When the Ir_{In} defect in ZB indium phosphide is calculated with DD-RSH-CAM, the highest stable charge is 2 e and the lowest stable charge is -1 e. We ran r²SCAN+rVV10 on the reaction WF4* → WF3* + F* (further dissociation; following WF6 → WF5* + F* and then WF5* → WF4* + F*; the grafted W is bonded to four Mo of the surface) on bare Mo(110) surface (in-plane supercell area 1.12 nm²) (remark: not checked against measurements) and found that its reaction energy is 0.21 eV and its reaction energy (to the product, at the best site found) is -0.15 eV. When the C_{Si}-O_{N} complex in β-silicon nitride (charge -2, spin 1/2, on the N site with 3 Si at a mean 1.74 Å, about C1 symmetry, nucleus: Si with 4 N at 1.72 to 1.74 Å, 2.51 Å from the atom with the most spin) is calculated with DFT-HSE06 (remark: the isotropic part lacks core polarization), the principal ²⁹Si hyperfine value (smallest in size) is -8.71 MHz, the principal ²⁹Si hyperfine value (middle in size) is -10.0 MHz and the principal ²⁹Si hyperfine value (largest in size) is -12.2 MHz. We ran harmonic transition-state theory on rev-vdW-DF2 on the reaction MoBr4* + H* → MoBr3* + HBr* on Si-terminated tetragonal MoSi2(112) (remark: this method missed its lab check on barriers; only an estimate, as no saddle converged; further bonds break past the saddle) and found that its log10 of the forward rate constant in s⁻¹ (200 °C, per site at unit coverages) is -1.0, its log10 of the forward rate constant in s⁻¹ (300 °C, per site at unit coverages) is 1.5, its log10 of the forward rate constant in s⁻¹ (400 °C, per site at unit coverages) is 3.2 and its log10 of the backward rate constant in s⁻¹ (300 °C, per site at unit coverages) is -1.7. We ran rev-vdW-DF2//r²SCAN+rVV10 on AlMe3 adsorbed on fluorinated bixbyite In2O3(111), with 10.1 F per nm² (intact molecule, surface coverage 0.56 nm^-2) (remark: not checked against measurements; partly dissociated, with a bond stretched by over 18%; one of several forms of this termination; at best metastable, as a reacted form is lower in r2SCAN+rVV10) and found that its adsorption energy (against half a free Al2Me6 molecule) is -1.54 eV. When the (2̄11) twin grain boundary in monoclinic HfO₂ is calculated with DFT-r2SCAN (remark: not checked against measurements), the grain boundary energy is 1.454 J/m² and the excess volume per area is 0.30 Å. We ran optB86b-vdW on a 3-layer stack of InSe in AbbA CaaC AbbA stacking (stacking written from the bottom layer up, anion sites capitalized) (remark: not checked against measurements) and found that its calculated band gap is 0.80 eV. We ran r²SCAN+rVV10 in VASP on WF6 adsorbed on a free monolayer of WS2 (coverage 0.72 per nm², intact) (remark: not checked against measurements) and found that its adsorption energy (negative if bound) is -0.29 eV. We ran r²SCAN+rVV10 on one N2 molecule in porous organosilicate glass (SiCOH) with two methyl groups to three Si (modelled as Si27C18O45H54) (at one cell's lowest site, centred 3.17 Å from the nearest atom of the undisturbed glass, closest contact N to H 2.91 Å) (remark: not checked against measurements; the glass is a bond-switching model) and found that its solution energy (from the free gas, negative if bound) is -0.24 eV and its zero-point correction to the solution energy is 0.02 eV. When an In atom (bonded to 5 O; 2.17 Å from the defect) at an O vacancy (charge 0; the missing O was bonded to 3 In and 1 Ga; nearest metals In at 1.7 Å, In at 2.2 Å, Ga at 2.2 Å, In at 2.3 Å and Ga at 3.5 Å) in amorphous InGaZnO4 is calculated with HSE06 on r²SCAN geometries (remark: such values missed their lab check, which had only other elements; a learned potential made the glass; it may ionize in a larger cell), the quadrupole coupling C_Q of ¹¹⁵In is -152 MHz. We ran ωB97X-D3(BJ) on the gas-phase reaction SiCl(CH3)3 + Si(OH)(CH3)(OSiH3)2 → Si(CH3)(OSiH3)2(OSi(CH3)3) + HCl (second reactant: a molecular model of a silanol beside a methyl; surface modeled: a low-k organosilicate) and found that its Si-Cl distance (reacting bond in the first reactant) is 2.08 Å, its Si-Cl Mayer bond order (reacting bond in the first reactant) is 1.09, its Hirshfeld charge on the Si in the first reactant is 0.39 e, its H-O distance (reacting bond in the second reactant) is 0.96 Å and its H-O Mayer bond order (reacting bond in the second reactant) is 0.93. When polar orthorhombic ZrO₂ (space group Pca2_1) with 6.25% of the cations replaced by In and 6.25% by Nb (fully relaxed (zero stress), one Zr₂₈In₂Nb₂O₆₄ SQS realization, single ferroelectric domain, Voigt axes 1 ∥ long lattice vector and 3 ∥ P counted from fluorite) is calculated with DFT-PBEsol (remark: not checked against measurements), the piezoelectric constant d33 is -2.4 pm/V, the piezoelectric constant d31 is -4.1 pm/V, the piezoelectric constant d32 is -2.7 pm/V, the piezoelectric constant d15 is -3.7 pm/V, the piezoelectric constant d24 is 10.0 pm/V and the piezoelectric constant d33,f of a clamped film (along c) is -4.54 pm/V. We ran r²SCAN ΔSCF on r²SCAN+rVV10 geometries on a Cl atom (bonded to Si; Cl-Si 2.05 Å; one of 2 alike) of intact adsorbed Si2Cl6 on clean (001)-oriented C54 TiSi₂ surface (surface coverage 0.64 nm⁻²) (remark: its lab check passed, but had no case like this; the thin slab distorts; the surface is metastable, as it has a lower form; partly dissociated, with a bond stretched by over 18%; at best metastable, as a reacted form is lower; a bond of the surface opens; a charge-transfer final state, so the main line may lie higher) and found that its core-level Cl 2p3/2 binding energy (from the Fermi level, calibrated to one measured line) is 199.92 eV. When the Mg_{Zr} defect in zircon (ZrSiO₄) (each chemical potential set to the energy per atom of the pure element) is calculated with DFT-HSE06 (remark: a hybrid suits this metal reservoir poorly; not checked against measurements), the formation energy with Fermi level in mid gap is 4.87 eV, the most stable charge with Fermi level in mid gap is -2 e, the formation energy with Fermi level at valence band top (charge 0) is 8.97 eV and the formation energy with Fermi level at valence band top (charge -2) is 11.32 eV. We ran PBE0-D3(BJ)//ωB97X-D3(BJ) on the gas-phase ion-pair formation e⁻ + RhCp(C2Me2) → RhCp⁻ + MeC≡CMe⁺ + e⁻ (C2Me2: 2-butyne) (remark: not checked against measurements; the double hybrid and the other functionals disagree) and found that its thermochemical threshold energy at 0 K is 11.07 eV. When a free-standing (010) film of 3 cation layers cut from polar orthorhombic (Pca21) Hf0.5Zr0.5O2 (polar axis c, Hf and Zr in alternate planes, bare) is calculated with r²SCAN on r²SCAN+rVV10 geometries (remark: not checked against measurements; it may have no barrier to the lower form; only metastable), the surface energy (mean of both faces) is 2.27 J/m2, the energy relative to the bulk monoclinic (P21/c) phase is 1311.0 meV per cation and the magnitude of the difference between its faces' vacuum levels is 0.15 eV. When gaseous YCl2I (name: dichloroiodoyttrium) is calculated with B2GP-PLYP-D3(BJ)//ωB97X-D3(BJ) (remark: not checked against measurements), the vertical ionization energy is 9.89 eV, the adiabatic ionization energy is 9.49 eV and the adiabatic electron affinity is 1.62 eV. We ran r²SCAN + T-matrix and Boltzmann transport on the Zn_{C} defect in 4H-silicon carbide (4H structure, defect on C_h with net charge +1 and 3 unpaired electrons, carrier scattering not included, 1e20 defects per cm³, mean over crystal directions) (remark: this method missed its lab check on dopants that give free carriers; the defect's scattering is probably a little low; leaves out scattering by the defect's spin or reorientation) and found that its lattice thermal conductivity at 200 K is 273 W/(m K), its lattice thermal conductivity at 400 K is 127 W/(m K) and its lattice thermal conductivity at 600 K is 88.1 W/(m K). When an interstitial C atom at the asymmetric 53° (12 -10 -2 3)/(-4 -6 10 13) GB in hcp Ru (position 117 in the MLIP stability order of 123 sites (most stable = 1), coverage of 0.77 solute atoms per nm²) is calculated with LAK + Landauer transport (remark: the same calculation in r2SCAN missed its lab check on pure metals' clean boundaries), the specific resistance added to the clean boundary's is 0.016 fΩ m², the specific resistance is 0.811 fΩ m², the mean electron reflection probability (incident from the (12 -10 -2 3) grain) is 52.7 %, the mean electron reflection probability (incident from the (-4 -6 10 13) grain) is 59.8 % and the Landauer conductance per area is 0.6942 ×10¹⁵ S/m². We ran DFT-PBEsol on the coherent Zr/MgO(100) film-substrate system, with Zr strained to the bare substrate (remark: the same calculation in r2SCAN+rVV10 missed its lab check on wetting) and found that its energy per atom to add monolayer 1 from the unstrained bulk metal (negative if it wets) is 1.18 eV, its energy per atom to add monolayer 2 from the unstrained bulk metal is -0.25 eV, its energy per atom to add monolayer 3 from the unstrained bulk metal is 0.10 eV, its change in surface energy from the first monolayer, against the bulk metal is 2.14 J/m² and its binding energy per atom of the first monolayer against free atoms (positive if bound) is 5.61 eV. We ran r²SCAN+rVV10 on AsH₃ on an initially clean (111) surface of CoSi₂, topmost layers Si-Co-Si (intact molecule, surface coverage 0.91 nm^-2) and found that its net Bader charge on the adsorbate is 0.19 e and its work function change on adsorption is -0.66 eV. When polar orthorhombic (Pca21) HfO2 with B on 12.5% of the cation sites and compensating vacancies on 3.12% of the O sites (stress-free, one quasi-random Hf28B4O62 cell, uniform polarization reversal with oxygen crossing the cation planes, through Pbcm) is calculated with DFT (LDA) (remark: the same calculation in r2SCAN+rVV10 missed its lab check; real films switch at far lower fields), the intrinsic coercive field from the path's steepest slope (forward) is 40.4 MV/cm and the intrinsic coercive field from the path's steepest slope (backward) is 47.5 MV/cm. When the Al_{Si}-Ge_{Si} complex in low quartz (silica) (charge -1, atom: O with 1 Ge at 1.70 Å and 1 Al at 1.74 Å, 1.7 Å from the defect) is calculated with DFT-r2SCAN, the Bader charge of O (ground state) is -1.40 e and the change in the Bader charge of O (from the perfect crystal) is 0.23 e. We ran PBE0-D3(BJ)//ωB97X-D3(BJ) on the gas-phase electron–IrF₄ collision process yielding the IrF₃⁺ fragment ion, a neutral F atom and 2 free electrons (remark: not checked against measurements; includes a large, rough spin-orbit shift; a ground state's spin is unsure) and found that its thermochemical threshold energy at 0 K is 14.60 eV. When gaseous Hf(OOSi(OSiH3)3)I3 is calculated with ωB97X-D3(BJ), the dipole moment is 4.92 D. We ran DD-PBE0 on HSE06 geometries on the Ptᵢ defect in diamond cubic silicon (charge +1, spin 1/2, about C2h symmetry, nucleus: Si with 4 Si at 2.35 to 2.37 Å, 3.75 Å from the atom with the most spin, mean of 4 alike) (remark: probably depends on the cell's size) and found that its net spin on the atom (in its Voronoi cell) is 0.011 electrons. When the Er_{Si} defect in zinc-blende Ge₀.₅Si₀.₅ in F4̄3m is calculated with G₀W₀@r²SCAN + r²SCAN relaxation energies (remark: not converged with the cell's size; a charge may not be stable; not checked against measurements; 4f levels left out), the transition level above valence band (+1/0) is 0.36 eV and the transition level above valence band (0/-1) is 0.50 eV. We ran PBE0-D3(BJ)//ωB97X-D3(BJ) on the gas-phase dissociation InF3(py) → InF3 + pyridine (py: pyridine) (remark: not checked against measurements) and found that its bond dissociation energy at 0 K is 1.57 eV. We ran CCSD(T)//ωB97X-D3(BJ) on the SbH(NH₂) + H⁺ + 2e⁻ channel in the electron ionization of gas-phase SbH₂(NH₂) (remark: not checked against measurements) and found that its thermochemical threshold energy at 0 K is 16.30 eV. When the reaction Al* + F* + SiH4(g) → AlH* + SiH3F(g) at the added Al atom (originally bonded to 5 F) on α-AlF₃(011̄2) decorated with a single added AlF₃ unit (1.92 nm² slab cell) is calculated with ωB97M-V//r²SCAN+rVV10 (remark: not checked against measurements), the reaction energy of the ligand's uptake is 0.52 eV. When a parallel bilayer of MgCl2 on H-MoTe2 in AbA CaB stacking (sites lettered from the bottom, anions in capitals, strained to a common lattice) is calculated with rev-vdW-DF2 with spin-orbit coupling (remark: not checked against measurements), the valence band maximum relative to the vacuum above (at K) is -4.818 eV, the share of the valence band maximum on layer 1 from the bottom is 100 %, the share of the valence band maximum on layer 2 from the bottom is 0.00 %, the conduction band minimum relative to the vacuum above (at K) is -3.891 eV, the share of the conduction band minimum on layer 1 from the bottom is 100 % and the share of the conduction band minimum on layer 2 from the bottom is 0.00 %. We ran HSE06 on r²SCAN geometries on a Ga atom (neighbours O at 1.88, 1.90, 1.97 and 2.12 Å; H at 1.66 Å; nearest metal Zn at 2.74 Å; 1.66 Å from the defect) at interstitial H (charge -1; as H on metal; nearest metals Ga at 1.7 Å, Zn at 1.8 Å, Zn at 2.7 Å, Ga at 3.0 Å and Ga at 3.1 Å) in amorphous mixed oxide of indium, gallium and zinc in the atomic proportions 2:2:1 (remark: such values missed their lab check; a learned potential made the glass; usually not the lowest form at this charge) and found that its quadrupole coupling C_Q of ⁷¹Ga is -23.7 MHz and its field-gradient asymmetry η is 0.83.